Computed values

Calculations on L12 CrPd3 (uniaxial strain ε = -1.5% along [001]) with PBEsol yield a density of states N(E) averaged over approximately E_F ± 0.4 eV of 1.150 states/eV per atom, a maximum phonon frequency at Γ (simulation cell) of 261.6 cm^-1, a largest local magnetic moment (spin contribution) of 3.010 μB, an energy relative to the unstrained structure of 1.238 meV atom⁻¹ and a uniaxial tensile stress (negative in compression) of -1.897 GPa.

With r²SCAN, we obtain for In7P4As2Sb in R3m an atomic volume of 27.8 Å^3/atom.

Calculations on Ni2PtPd in P4/mmm, #123 with optB88-vdW yield a density of states N(E) averaged over approximately E_F ± 0.2 eV of 1.619 states/eV per atom, a mean Fermi velocity ⟨v_F⟩ of 2.562 10⁵ m/s, a spin polarization ratio near the Fermi energy of -59.97 % and a largest local magnetic moment (spin contribution) of 0.729 μB.

With optPBE-vdW, we obtain for KS in P63/mmc, #194 a lowest optical-branch frequency at the BZ center (negative for an imaginary mode) of 62.34 cm^-1.